Computed values

Formula; Space group; Method; Remark; Enthalpy of formation [eV atom⁻¹]; measured
Ba2Bi2O5; Pnma; MACE-MPA-0 (machine-learned potential); -; -2.08; -
SnMgGeO3; No. 8; SevenNet-l3i5 (machine-learned potential); doubtful: it relaxed to a cell whose proportions differ from the given one's by over 8%; -1.56; -
Ta5Si; Cmmm; PBEsol; -; -0.15; Ta5Si (phase not stated): formation enthalpy -135 kJ/mol, or -0.234 eV/atom (298 K)
Cd2Ge2PAs3; No. 5; AM05; doubtful: it includes the strain energy of another functional's geometry; -0.06; -
PdRh4V5; No. 123; r2SCAN; -; -0.36; -
MgZr6Sn; P-6m2; r2SCAN; -; -0.20; -
AlInMg6; No. 123; WC; doubtful: it includes the strain energy of another functional's geometry; -0.05; -
HfCu2BaSe4; No. 23; HSE06; -; -1.19; -